Calculated properties

Crystal & Symmetry & Case & measured & Theory & Remark & Result \\
\hline
marcasite-type cobalt diantimonide & - & - & - & GGA-PBEsol & - & atomic volume 20 Å³/atom \\
Sn$_{2}$GeSiO$_{8}$ & P2/m & - & - & GW (G₀W₀@PBE) & - & calculated minimum direct band gap 3.303 eV \\
CoCrS$_{2}$Br$_{2}$ & - & two-dimensional crystal & - & revPBE & - & work function Φ 5.7 eV \\
NaMgHCl2 & P2/m & - & - & GGA-PBEsol & - & unit-cell parameter a 3.639 Å; unit-cell parameter b 3.552 Å; c-axis length 6.944 Å; ρ 2.206 g cm⁻³; mean nearest-neighbour distance 2.353 Å; β (conventional cell) 90.56 deg \\
GaAlInP$_{3}$ & P3m1 & P3m1 order with 50% unlike pairs & - & PW91 & doubtful: it includes the strain energy of another functional's geometry & energy measured from that of the P3m1 ordering with an unlike-pair fraction of 33% -7.701 meV per atom \\
Zr$_{2}$N$_{2}$O & I4/mmm & - & - & GGA-PBEsol & doubtful & direction-averaged hole mass m$_{h}$ (harmonic mean) 0.653 m_0 \\
LaScBr4Cl2 & Pm & +1.5% uniaxial strain along [001] & - & PW91 & - & conduction-band effective mass 1.88 m_0 \\
SrTaNb$_{2}$O$_{6}$ & Amm2 & -2% biaxial strain in the (100) plane & - & PET-MAD-S 1.6 (machine-learned potential) & - & atomic volume 12 Å³/atom \\
potassium metatitanate & Immm & - & K2TiO3 (Cmcm): formation enthalpy = -1610 kJ/mol, or -2.781 eV/atom & MACE-MPA-0 (machine-learned potential) & - & formation enthalpy -2.1 eV per atom \\
tungsten mononitride & Fm-3m & - & WN (δ, WC-type, P-6m2): formation enthalpy = -24.5 kJ/mol (298 K) & optB88-vdW & - & formation enthalpy 0.1 eV per atom \\
Sb$_{4}$S$_{3}$Te$_{3}$ & - & two-dimensional crystal, +2% biaxial strain in its plane & - & GGA-PBE & doubtful & electron affinity (EA) 5.2 eV \\
PbSrTi$_{2}$O$_{6}$ & P4mm & - & - & SevenNet-0 (machine-learned potential) & - & formation enthalpy -2.8 eV per atom \\
zinc dichloride & - & two-dimensional crystal, +1% biaxial strain in its plane & - & PET-MAD-S 1.6 (machine-learned potential) & - & energy difference ΔE with respect to the unstrained lattice 1.446 meV per atom; mean normal membrane stress (tension positive) 0.619 N/m \\
BaB6 & Pm-3m & - & density = 4.36 g/cm³ (cubic, 289 K), a = 4.289 Å (cubic) & GGA-PBEsol & - & ρ 4.378 g cm⁻³; mean nearest-neighbour distance 1.938 Å; unit-cell parameter a 4.249 Å; ⟨d$_{NN}$⟩ (Ba site, 24-fold coordination) 3.128 Å \\
AgAl$_{5}$Te$_{8}$ & F-43m & - & - & MS2 & - & calculated band-gap energy 0.4 eV \\
SnGeN$_{2}$ & Ima2 & +2.4% shear strain between [001] and [100] & - & GGA-PBEsol & - & direction-averaged hole mass m$_{h}$ (harmonic mean) 0.568 m_0; energy difference ΔE with respect to the unstrained lattice 1.206 meV per atom; shear stress component 1.170 GPa \\